First-principles data

[a mean-field microkinetic model on r²SCAN+rVV10//rev-vdW-DF2 (worse than guessing on published processes)] thermal ALD of Ru on Ru(0001) using RuOF4 and N2H4, doses: 10 Pa for 2 s then 100 Pa for 10 s, with 5 s purges (remark: this model missed its lab check; the window has gaps; near this end, may be a numerical spike; near this end, the outcome rests on a by-product's vapour pressure, which is very unsure; near this end, the cycles swing, perhaps falsely, and their mean is taken): ALD window start temperature (temperature scan 50 to 400 °C) = 200 °C
[a mean-field microkinetic model on rev-vdW-DF2 (worse than guessing on published processes)] thermal ALD of Ir on Ir(111) using sequential pulses of Ir(C2H4)2(acac), NH3 and H2, doses: 10 Pa for 2 s then 100 Pa for 10 s then 100 Pa for 10 s, with 5 s purges, acac: acetylacetonate (remark: this model missed its lab check; the model has no sink for the precursor's carbon, so any that stays limits growth; rests on which adsorbates are assumed to crowd each other; the precursor may go on decomposing, so the real window may end far lower; the film may be impure): ALD window start temperature (temperature scan 50 to 400 °C) = 325 °C
[a mean-field microkinetic model on optB88-vdW//rev-vdW-DF2 (worse than guessing on published processes)] CpRh(C2H4)2/purge/HI/purge/H2/purge recipe for thermal ALD of Rh on Rh(111), doses: 10 Pa for 2 s then 100 Pa for 10 s then 100 Pa for 10 s, with 5 s purges (remark: this model missed its lab check; the model has no sink for the precursor's carbon, so any that stays limits growth): ALD window start temperature (temperature scan 50 to 400 °C) = 325 °C